| Formula | System | Method | Remark | Result |
|---|---|---|---|---|
| the reaction OSiO* → SiO* + O* on Al/Ir-terminated IrAl(110) | - | harmonic transition-state theory on rev-vdW-DF2 | this method missed its lab check on barriers | decadic logarithm of the forward rate coefficient in s⁻¹ at 200 °C 0.0; decadic logarithm of the forward rate coefficient in s⁻¹ at 300 °C 2.3; decadic logarithm of the forward rate coefficient in s⁻¹ at 400 °C 3.9 |
| decomposition of adsorbed BN(C(CH3)(NCH3))(CH3) to adsorbed Me-amd and an adsorbed boron atom on Ir(111) | Me-amd: N,N'-dimethylacetamidinate | harmonic transition-state theory on optB88-vdW//rev-vdW-DF2 | the same calculation in rev-vdW-DF2 missed its lab check on barriers | decadic logarithm of the forward rate coefficient in s⁻¹ at 200 °C -2.9; decadic logarithm of the forward rate coefficient in s⁻¹ at 300 °C -0.2; decadic logarithm of the forward rate coefficient in s⁻¹ at 400 °C 1.7; log10 of the backward rate constant in site⁻¹ s⁻¹ at 300 °C and unit coverages 7.4 |
| the reaction MoOCl4* → MoOCl3* + Cl* on Si-terminated Mo5Si3(110) | - | harmonic transition-state theory on rev-vdW-DF2 | this method missed its lab check on barriers; it probably has a faster way to split | decadic logarithm of the forward rate coefficient in s⁻¹ at 200 °C 11.9; decadic logarithm of the forward rate coefficient in s⁻¹ at 300 °C 12.1; decadic logarithm of the forward rate coefficient in s⁻¹ at 400 °C 12.2; log10 of the reactive sticking coefficient at 300 °C 0.0 |
| cyclo[CCHCH(O)CHCH](ads) + O(ads) → cyclo[CCCH(O)CHCH](ads) + OH(ads) on Mo(321) | - | harmonic transition-state theory on optB88-vdW//rev-vdW-DF2 | the same calculation in rev-vdW-DF2 missed its lab check on barriers | base-10 logarithm of the per-site forward rate constant in s⁻¹ at 200 °C and unit coverages -2.5; base-10 logarithm of the per-site forward rate constant in s⁻¹ at 300 °C and unit coverages 0.3; base-10 logarithm of the per-site forward rate constant in s⁻¹ at 400 °C and unit coverages 2.3; log10 of the backward rate constant in site⁻¹ s⁻¹ at 300 °C and unit coverages -0.3 |
| decomposition of adsorbed Al(CH3)I to adsorbed AlI and adsorbed CH3 on Al/Sc-terminated Al3Sc(111) | - | harmonic transition-state theory on r²SCAN+rVV10//rev-vdW-DF2 | the same calculation in rev-vdW-DF2 missed its lab check on barriers | decadic logarithm of the forward rate coefficient in s⁻¹ at 200 °C -0.4; decadic logarithm of the forward rate coefficient in s⁻¹ at 300 °C 1.8; decadic logarithm of the forward rate coefficient in s⁻¹ at 400 °C 3.3; log10 of the backward rate constant in site⁻¹ s⁻¹ at 300 °C and unit coverages 4.9 |
| reaction Ru(Me-amd)* + O* → Ru* + CH3NC(CH3)(O)NCH3* on Ru(0001) | Me-amd: N,N'-dimethylacetamidinate | harmonic transition-state theory on optB88-vdW//rev-vdW-DF2 | the same calculation in rev-vdW-DF2 missed its lab check on barriers; the saddle is only one stage's, and another may be higher; DFT didn't follow the whole path | base-10 logarithm of the per-site forward rate constant in s⁻¹ at 200 °C and unit coverages -13.3; base-10 logarithm of the per-site forward rate constant in s⁻¹ at 300 °C and unit coverages -8.9; base-10 logarithm of the per-site forward rate constant in s⁻¹ at 400 °C and unit coverages -5.8; log10 of the backward rate constant in site⁻¹ s⁻¹ at 300 °C and unit coverages 1.3 |
| dissociation of adsorbed CH3C(N)CH2O into adsorbed CH3C(N)CHO and H on Cu(111) | - | harmonic transition-state theory on r²SCAN+rVV10//rev-vdW-DF2 | the same calculation in rev-vdW-DF2 missed its lab check on barriers | decadic logarithm of the forward rate coefficient in s⁻¹ at 200 °C 4.0; decadic logarithm of the forward rate coefficient in s⁻¹ at 300 °C 5.5; decadic logarithm of the forward rate coefficient in s⁻¹ at 400 °C 6.6; log10 of the backward rate constant in site⁻¹ s⁻¹ at 300 °C and unit coverages 6.4 |
| the reaction RhCl3* + H* → RhCl2* + HCl* on Si-terminated MnP-type RhSi(011) (axes b < a < c) | - | harmonic transition-state theory on optB88-vdW//rev-vdW-DF2 | the same calculation in rev-vdW-DF2 missed its lab check on barriers; the saddle is only one stage's, and another may be higher; DFT didn't follow the whole path | base-10 logarithm of the per-site forward rate constant in s⁻¹ at 200 °C and unit coverages 4.4; base-10 logarithm of the per-site forward rate constant in s⁻¹ at 300 °C and unit coverages 6.0; base-10 logarithm of the per-site forward rate constant in s⁻¹ at 400 °C and unit coverages 7.1; log10 of the backward rate constant in site⁻¹ s⁻¹ at 300 °C and unit coverages 9.4 |
| CHNH* → CNH* + H* on Si/Ti-terminated Ti5Si3(0001) | - | harmonic transition-state theory on RPBE//rev-vdW-DF2 | its magnetic state may differ from rev-vdW-DF2's; the program warned about an electronic state; the barrier may be too low, as DFT didn't follow the whole path | decadic logarithm of the forward rate coefficient in s⁻¹ at 200 °C 3.1; decadic logarithm of the forward rate coefficient in s⁻¹ at 300 °C 5.0; decadic logarithm of the forward rate coefficient in s⁻¹ at 400 °C 6.3; log10 of the backward rate constant in site⁻¹ s⁻¹ at 300 °C and unit coverages -0.7 |
| dissociation of adsorbed SiBrI2 into SiI2* and Br* on Si-terminated C54 TiSi2(111) | - | harmonic transition-state theory on optB88-vdW//rev-vdW-DF2 | the same calculation in rev-vdW-DF2 missed its lab check on barriers | decadic logarithm of the forward rate coefficient in s⁻¹ at 200 °C 10.9; decadic logarithm of the forward rate coefficient in s⁻¹ at 300 °C 11.2; decadic logarithm of the forward rate coefficient in s⁻¹ at 400 °C 11.4; log10 of the backward rate constant in site⁻¹ s⁻¹ at 300 °C and unit coverages 10.8 |
| the reaction SiF3N(CH3)2* → N(CH3)2* + SiF3* on Ni/Si-terminated NiSi(111) | - | harmonic transition-state theory on r²SCAN+rVV10//rev-vdW-DF2 | the same calculation in rev-vdW-DF2 missed its lab check on barriers | decadic logarithm of the forward rate coefficient in s⁻¹ at 200 °C 9.8; decadic logarithm of the forward rate coefficient in s⁻¹ at 300 °C 10.2; decadic logarithm of the forward rate coefficient in s⁻¹ at 400 °C 10.4; log10 of the backward rate constant in site⁻¹ s⁻¹ at 300 °C and unit coverages 1.8; log10 of the reactive sticking coefficient at 300 °C -0.8 |
| reaction AlH(N(CH3)3)* → AlH* + N(CH3)3* on Al-terminated θ-CuAl2(001) | - | harmonic transition-state theory on RPBE//rev-vdW-DF2 | - | decadic logarithm of the forward rate coefficient in s⁻¹ at 200 °C 8.0; decadic logarithm of the forward rate coefficient in s⁻¹ at 300 °C 9.0; decadic logarithm of the forward rate coefficient in s⁻¹ at 400 °C 9.6; log10 of the backward rate constant in site⁻¹ s⁻¹ at 300 °C and unit coverages 10.6 |
| reaction Al(CH3)3* → Al(CH3)2* + CH3* on Al/Ni-terminated NiAl(110) precovered with 8.5 CO per nm² | 0.94 nm² surface supercell | harmonic transition-state theory on optB88-vdW//rev-vdW-DF2 | the same calculation in rev-vdW-DF2 missed its lab check on clean surfaces' barriers; it may split as it lands; the barrier may be far too high, as the top wasn't joined to the reactant; no saddle, as the path falls straight to the products | decadic logarithm of the forward rate coefficient in s⁻¹ at 200 °C 7.0; decadic logarithm of the forward rate coefficient in s⁻¹ at 300 °C 7.6; decadic logarithm of the forward rate coefficient in s⁻¹ at 400 °C 7.9 |
| the reaction CH3O* → HCHO* + H* on Si-terminated IrSi(011) (axes b < a < c) | - | harmonic transition-state theory on rev-vdW-DF2 | this method missed its lab check on barriers | decadic logarithm of the forward rate coefficient in s⁻¹ at 200 °C -0.1; decadic logarithm of the forward rate coefficient in s⁻¹ at 300 °C 1.9; decadic logarithm of the forward rate coefficient in s⁻¹ at 400 °C 3.4; log10 of the backward rate constant in site⁻¹ s⁻¹ at 300 °C and unit coverages 5.3 |
| dissociation of adsorbed CH2C into adsorbed CHC and H on Ni(111) | - | harmonic transition-state theory on RPBE//rev-vdW-DF2 | - | decadic logarithm of the forward rate coefficient in s⁻¹ at 200 °C 3.6; decadic logarithm of the forward rate coefficient in s⁻¹ at 300 °C 5.2; decadic logarithm of the forward rate coefficient in s⁻¹ at 400 °C 6.4; log10 of the backward rate constant in site⁻¹ s⁻¹ at 300 °C and unit coverages 5.8 |
| the reaction cyclo[CH(SiI)CHCHCHCH]* → cyclo[CH(Si)CHCHCHCH]* + I* on Si-terminated PtSi(011) (axes b < a < c) | - | harmonic transition-state theory on optB88-vdW//rev-vdW-DF2 | the same calculation in rev-vdW-DF2 missed its lab check on barriers; the saddle has no imaginary mode on a rigid slab | decadic logarithm of the forward rate coefficient in s⁻¹ at 200 °C 7.2; decadic logarithm of the forward rate coefficient in s⁻¹ at 300 °C 8.1; decadic logarithm of the forward rate coefficient in s⁻¹ at 400 °C 8.8; log10 of the backward rate constant in site⁻¹ s⁻¹ at 300 °C and unit coverages 7.0 |